Hg(NO3)2 [P-3] by r²SCAN+D4 -> energy of formation -0.32 eV/atom
Na2Dy2Cu4Sc2S9 [No. 12] by r2SCAN -> energy of formation -1.56 eV/atom
CdAl2As2Te [Cmc21] by r2SCAN -> energy of formation -0.55 eV/atom
MgSnP2 [I-42d] by r²SCANh -> energy of formation -0.42 eV/atom
Li3Ca2PN4 [No. 12] by HSEsol -> energy of formation -0.97 eV/atom
Ta4TeSe7S [No. 156] by r²SCAN+D4 -> energy of formation -0.71 eV/atom
BaSc3InON [No. 129] by r2SCAN -> energy of formation -1.67 eV/atom
LiTi5O8 [C2/m] by r2SCAN -> energy of formation -2.99 eV/atom
RuSbAs [Pmn21] by r2SCAN -> energy of formation -0.35 eV/atom
Fe3Ni [No. 65] by r2SCAN -> energy of formation -0.03 eV/atom
CsTi3InBi4 [No. 191] by r²SCAN+rVV10 -> energy of formation -0.33 eV/atom
Cs7AsTe2 [No. 8] by r²SCAN+rVV10 -> energy of formation -0.93 eV/atom
TaMo2Sn [P4/nmm], no spin by r2SCAN -> energy of formation 0.01 eV/atom
FeNi6Si [No. 225] by r2SCAN -> energy of formation -0.25 eV/atom
Sr3AlO4F [No. 140] by r2SCAN -> energy of formation -3.35 eV/atom
AcNiAl [P4/nmm] by r2SCAN -> energy of formation -0.41 eV/atom